Simulation summary

r²SCAN gives a (111)-oriented orthorhombic ReTcB₄ surface (Pmma, #51) a surface energy γ of 3.64 J m-2. r²SCAN gives a (011̄8)-oriented rhombohedral BaPt₃ surface (R3̄m, #166) a surface energy γ of 1.12 J m-2. r²SCAN predicts that a (011)-oriented orthorhombic Y₃Ta₃OsIr₄PtSb₆ surface (Pmm2, #25) (remark: may be polar) has a surface energy γ of 1.68 J m-2. r²SCAN gives a (111)-oriented orthorhombic Gd₂Fe₃Ni₇ surface (Cmmm, #65) a surface energy γ of 1.99 J m-2. r2SCAN+rVV10 predicts that a (100)-oriented monoclinic Zn₆Ga₂Sb₄Te₅ surface (P2₁, #4) has a surface energy γ of 0.49 J m-2. r2SCAN+rVV10 predicts that a (013)-oriented orthorhombic Cs₂CdSnTe₄ surface (Fddd, #70) has a surface energy γ of 0.22 J m-2. r²SCAN predicts that a (001)-oriented orthorhombic YMgScS₄ surface (Imma, #74) has a surface energy γ of 0.63 J m-2. r2SCAN+rVV10 predicts that a (001)-oriented tetragonal ScGeTe surface (P4/nmm, #129) has a surface energy γ of 0.43 J m-2. r²SCAN predicts that a (110)-oriented orthorhombic GeSi₃ surface (Pna2₁, #33) has a surface energy γ of 1.29 J m-2. r²SCAN gives the (100) surface of SbP (Fm-3m) (remark: perhaps lowered by a distortion) a surface energy γ of 0.28 J m-2. r2SCAN+rVV10 gives a (010)-oriented monoclinic Cs₄Te₂Se₃S surface (Pm, #6) a surface energy γ of 0.47 J m-2. r²SCAN gives a (171̄)-oriented monoclinic PtVB₅As₂P₄O₂₆ surface (P2, #3) (remark: may be polar) a surface energy γ of 0.93 J m-2. r²SCAN predicts that the (20-21) surface of Rh2Si (P-62m) has a surface energy γ of 1.96 J m-2. r2SCAN+rVV10 predicts that a (100)-oriented monoclinic LiMg₂SbP surface (P2₁, #4) (remark: may be polar) has a surface energy γ of 0.72 J m-2. r2SCAN+rVV10 predicts that a (101̄1)-oriented rhombohedral Ir₄Sb₉As₃ surface (R3, #146) has a surface energy γ of 1.34 J m-2. r²SCAN predicts that the (510) surface of Ni2RhIr2 (Cmcm) has a surface energy γ of 2.28 J m-2.